DFT results

At the SevenNet-l3i5 (machine-learned potential) level, Pb5STeSe3 [Imm2] (remark: doubtful: the cell and its end members may not have kept one structure) shows an E_mix (ref. Pb5SSe4 and Pb5STe4, both Immm) of 8.743 meV per atom.